DFT results

compound	symmetry	case	method	remark	substitution energy [eV]
SiC	P3m1	Cl substituting for C (site 2 of 5), 1 in 20	PBEsol+D3(BJ)	doubtful: it includes the strain energy of another functional's geometry	3.7